r²SCAN+rVV10 gives the reaction Si-O + H2S → Si-SH + H-O of one molecule with one Si-O bond in non-crystalline SiOCN with 11 atom % H (represented by Si₄₀O₄₀N₁₈C₁₀H₁₄) (at one 1.68 Å bond picked for a low product, with the attacked Si bonded to 2 O, 1 N and 1 C, and the leaving O to 2 Si at an angle of 153° to the bond, with the molecule beside it, before it reacts) (remark: the glass is a bond-switching model) a Bader charge on Si at the site of attack of 3.04 e, an AIM charge on the departing oxygen atom of -1.64 e, a Bader charge of the sulfur from the molecule of 0.03 e and a Bader charge on the transferred H atom of -0.01 e.

RPBE-D3//r²SCAN+rVV10 gives GaMe3 adsorbed on GaAs(100)-(2×2), ending in As-S pairs (coverage 0.78 × 10¹⁴ cm⁻², molecular state) (remark: not checked against measurements; at best metastable, as a reacted form is lower in r2SCAN+rVV10) an Ead (negative values indicate attraction to the surface) of -0.73 eV.

DFT-PBEsol gives a BaTiO₃–BaSnO₃ perovskite superlattice with (111) orientation (3/1 cation-layer repeat, stress σ = 0, SG C2, axes apc ≤ bpc ≤ cpc) (remark: the same calculation in r2SCAN+rVV10 missed its lab check; functionals disagree on whether it's polar; the cell is polar, so this may be a frozen ferroelectric's response) a soft-mode frequency (E ∥ a) of 44 cm-1, a soft-mode wavenumber along b of 44 cm-1, a soft-mode frequency along the c axis of 44 cm-1, a proportion of the ionic dielectric response along a arising from the soft phonon of 0.95, a b-axis soft-mode contribution normalized to the b-axis ionic dielectric constant of 0.38 and a relative weight of the soft mode in the phonon part of the permittivity (E ∥ c) of 0.38.

r²SCAN molecular dynamics gives the recoil ejection of O from the surface of bare bixbyite Y2O3(111) (PKA: outermost O, 3 O-Y bonds to the surface, recoil energy 12.43 eV at polar angle 25° from the outward normal, random unblocked azimuth, 1.94 nm² cell, 0 K, single MD trajectory) a local moment μ_O (within atomic spheres, t = 52.48 fs) of 1.08 μ_B and a local moment μ_O (within atomic spheres, t = 64.73 fs) of 1.13 μ_B.

DFT-PBEsol gives the band of the C-O stretch of O bonded to C and Hf (mixed with the Hf-O stretch of O bonded to C and Hf; one mode per cell) at the reacting site after the step O-HfCl3* + tBuOH → O-HfCl2(OtBu)* + HCl (earlier: HfCl4 binds at O-H and loses Cl as HCl) on α-cristobalite SiO2(101) with 4.9 single silanols per nm² (1.6 nm² cell) (remark: such values missed their lab check in r2SCAN+rVV10; the product may have lower forms) a band position (harmonic approximation) of 933 cm-1.

DFT-HSE06 predicts that t-Hf₀.₅Zr₀.₅O₂:Eu (P42/nmc) with 12.5% Eu on the cation sublattice and 3.12% charge-compensating V_O on the O sublattice (σ = 0, single SQS configuration, Hf₁₄Zr₁₄Eu₄O₆₂) (remark: not checked against measurements; the tetragonal cell is distorted, and is tetragonal only on average; nearer to cubic than to tetragonal) has an average high-frequency dielectric constant ε∞ of 4.50.

r²SCAN ΔSCF predicts that a nearest-neighbor Ge_Al–Ge_Al pair in alpha-aluminium oxide (R3̄c) (charge 0, atom: Ge with 6 O at 1.90 to 1.91 Å, part of the defect) (remark: such values missed their lab check) has a ΔEB(Ge 2p) relative to Ge_Al (q = +1) of -0.72 eV, an initial-state term of ΔEB(Ge 2p) (reference: Ge on the Al site, defect charge +1) of -0.68 eV and a final-state contribution to the Ge 2p core-level shift relative to Ge on the Al site in charge state +1 of -0.04 eV.

HSE06+rVV10 on r²SCAN+rVV10 geometries predicts that individual Zr atom on a free-standing 1H-WS₂ membrane with a hole of one W atom and the six S atoms bonded to it (adsorption minimum, periodically repeated 74-atom sheet) has an ε_HOMO relative to E_vac on the atom's side of -5.73 eV and a lowest unoccupied eigenvalue aligned to the electrostatic vacuum potential on the atom's side of -5.22 eV.

DFT-r2SCAN predicts that vacancy-compensated In-doped Pca2₁ HfO₂, In on 6.25% of cation sites and vacancies on 1.56% of O sites (biaxially strained (+2%) (111) film, single Hf₃₀In₂O₆₃ SQS, coherent polarization reversal through the tetragonal structure) (remark: not checked against measurements; the tetragonal structure is distorted) has an energy barrier to polarisation reversal, ΔEb of 48.3 meV per formula unit, an end-point energy difference of the switching path (final minus initial) at fixed dopant arrangement of -6.6 meV per formula unit and a half the switched polarization along c of 43.3 μC cm⁻².

r²SCAN on r²SCAN+rVV10 geometries gives a surface Cu atom (bonded to 9 Cu, and to Ti of the adsorbate; level with the adsorbate-free surface's top heavy atom; Cu-Cu 2.48 to 2.56 Å, Cu-adsorbate Ti 3.09 Å; one of 2 alike) beside the adsorbed product of the step Ti(NMe2)3* → Ti(NMe2)2* + NMe2* (earlier: Ti(NMe2)4 dissociates at its bond to NMe2) on bare Cu(111) (coverage 1.14 per nm²) (remark: the product may have lower forms) a ground-state Bader charge of Cu of -0.02 e, a QTAIM charge of Cu in the presence of the core hole, including the hole's charge of 0.47 e and a highest minus lowest initial-state Cu 2p3/2 core-level shift (CLS) among like atoms of 0.11 eV.

DFT-HSE06 gives an N dangling bond (backed by two Si) with added F near the interface of Si3N4 on the polar faces of Al0.25Ga0.75N (3.3 Å into the amorphous Si3N4 from interface 1, the metal face, (0001), of Al0.25Ga0.75N against Si3N4) (remark: one site in one model; the defect moves or rebonds away from this site; the site was built around H, so may be tight; a lower structure may be missing; the passivant doesn't stay bonded at the defect; not checked against measurements) an energy released on binding a free F atom, with the defect in charge state -1 both before and after of 1.88 eV, a BE w.r.t. free F atom (positive = bound, midgap EF in Al₀.₂₅Ga₀.₇₅N) of 1.88 eV and a F removal energy referenced to the free atom at EF = Ev + Eg of Al₀.₂₅Ga₀.₇₅N (positive if bound) of 3.68 eV.

HSE06 on r²SCAN+rVV10 geometries gives Y,F-codoped monoclinic Hf₀.₅Zr₀.₅O₂ (P21/c) with Y on 12.5% of cation sites and F on 6.25% of anion sites (σ = 0, single SQS configuration, Hf₁₄Zr₁₄Y₄O₆₀F₄) (remark: not checked against measurements) a highest occupied level relative to that of the polar Pca2_1 phase, aligned at the anions of -0.01 eV and a conduction band minimum relative to that of the polar Pca21 phase (aligned at the anions) of -0.17 eV.

DFT-r2SCAN predicts that an In atom (bonded to 5 O at 2.09 to 2.23 Å) in amorphous In-Ga-Zn-O (In:Ga:Zn = 3:1:1) (quenched sample no. 5, free of defects) (remark: such values missed their lab check, which had only other elements; a learned potential made the glass) has a QCC C_Q for In-115 of -213 MHz and a quadrupolar asymmetry of 0.61.

ωB97M-V//ωB97X-D3(BJ) gives gaseous V(tBu)Cl3 (name: (tert-butyl)trichlorovanadium) a V(3d) character of the hole left by vertical ionisation of 76 %, a Cl(3p) character of the hole left by vertical ionisation of 20 % and a √⟨r²⟩ of the orbital emptied upon vertical ionization of 1.3 Å.

DFT-r2SCAN gives an O atom (bonded to 3 Ga; 3.67 Å from the defect) at an O vacancy (charge +2; the missing O was bonded to 3 Ga; nearest metals Ga at 2.0 Å, Ga at 2.0 Å, Ga at 2.3 Å, Ga at 2.8 Å and Ga at 3.0 Å) in amorphous In-Ga-O with In:Ga = 1:5 (remark: such values missed their lab check; a learned potential made the glass) a ¹⁷O C_Q of 4.99 MHz and a quadrupolar asymmetry of 0.09.

r²SCAN on HSE06 geometries gives Ag_Ga in GaN (gallium mononitride) (charge -1, spin 1/2, about C3v symmetry, nucleus: Ga with 4 N at 1.95 to 1.96 Å, 7.3 Å from the atom with the most spin) (remark: the isotropic part lacks core polarization; in a test radical the isotropic part was over 25% off the all-electron value) a Fermi contact term for ⁶⁹Ga of 13.2 MHz and an axial hyperfine coupling constant b of ⁶⁹Ga (with A∥ = a + 2b) of 0.97 MHz.

BEEF-vdW on rev-vdW-DF2 geometries predicts that an ordered monolayer of the thiol C11H24OS (R-SH → RS* + ½ H2, R = 11-hydroxyundecyl) on bare Au(111) (3.92 molecules per nm², 2 per cell) (remark: not checked against measurements; without the herringbone reconstruction) has a φ (uncoated substrate) of 5.39 eV.

DD-r²SCAN gives interstitial O next to interstitial O in β-Si3N4 (P63/m) (net spin 0 μB at charge 0 and 1 μB at charge -1, in a metastable form at charge -1) (remark: a lower electronic state was found; such values missed their lab check) a vertical emission energy for radiative electron capture at charge state 0 of 3.00 eV, an E_opt (vertical), electron photoionization to the conduction band from charge -1 of 5.80 eV, a classical (Franck-Condon) emission energy for radiative hole capture at charge -1 of 1.15 eV and a vertical valence-band-to-defect transition energy, initial charge 0 of 3.96 eV.

r²SCAN+rVV10 gives a shorted capacitor of wurtzite ZnO (0001) between N-ended MoN(0001) electrodes (8 cation planes thick, NiAs-type MoN strained to fit the film, abrupt single-domain model) (remark: not checked against measurements) an algebraically smaller principal strain of the electrode made commensurate with the film (compression negative) of -2.0 % and a higher principal misfit strain in the electrode fitted to the film (+ tensile, − compressive) of -2.0 %.

r²SCAN on HSE06 geometries predicts that Tc_Zr in baddeleyite (zirconium oxide) (charge +2, spin 1/2, about C1 symmetry, nucleus: O with 1 Tc at 1.99 Å and 3 Zr at 2.24 to 2.44 Å, 1.99 Å from the atom with the most spin) has a ¹⁷O CQ of -5.07 MHz and a N↑ − N↓ in the atom's Voronoi cell of 0.046 electrons.

DFT-r2SCAN predicts that Zn₂SnO₄ (P₄₁₂₂) containing 7.7×10²⁰ cm⁻³ substitutional Ga on Zn sites (3.12% site fraction) (periodic supercell, dopant charge state q = 0, site next to 6 O, undoped r2SCAN cell parameters, site point group 2, SOC not included) (remark: not checked against measurements; another form is close in energy, and other methods may prefer it) has a ΔE_VBM (doped minus undoped, host cores aligned) of -0.022 eV, a remaining spectral weight at the top of the valence band of 92 %, a Ga contribution to the valence band maximum of 0.0 %, a dopant-induced CB edge shift (host-core reference) of -0.071 eV, a retained spectral weight at the conduction band minimum (CBM) of 99 % and a Ga share of the CB edge of 1.4 %.

PBEsol on r²SCAN+rVV10 geometries predicts that a short-circuited metal-ferroelectric-metal capacitor with (001)-oriented Pca21 Hf₀.₅Zr₀.₅O₂ and RuAl(110) electrodes (8 cation planes thick, ordered alloy, CsCl-type RuAl strained to fit the film, abrupt single-domain model, polarization counted from cubic fluorite, with 1/2 N added for each outermost cation at its top interface, at the bottom electrode) (remark: the same calculation in r2SCAN+rVV10 missed its lab check; includes any change in the interface's bonding) has a change in electron Schottky barrier height on polarization reversal (P away from minus toward the electrode) of -0.06 eV.

r²SCAN molecular dynamics gives one impact of a neutral 25 eV F atom on free-standing SLG (incident along the normal, aimed at a point 0.1 Å from the highest C atom, on a line that passes 0.10 Å from C at the top and 1.36 Å from C at the top, slab at 0 K, depths below the host's highest atom, negative above it) (remark: one trajectory, not a mean) a ΔE_pot(t = 0.6 fs) of -1.30 eV, a ΔE_pot(t = 4.4 fs) of -1.57 eV, a ΔE_pot(t = 8.2 fs) of -1.25 eV, a ΔE_pot(t = 12.7 fs) of 9.37 eV, a ΔE_pot(t = 13.9 fs) of 14.19 eV and a ΔE_pot(t = 34.8 fs) of 15.52 eV.

r²SCAN+rVV10//rev-vdW-DF2 gives HI adsorbate on Ru(0001) predosed with 2.9 tmm per square nanometre (1.02 nm² cell, tmm: trimethylenemethane) (remark: the same calculation in rev-vdW-DF2 missed its lab check on clean surfaces; an adsorbed state may be short-lived; it binds differently on the clean surface) a ΔΔE_ads vs. clean surface (positive = weaker binding) of 0.66 eV.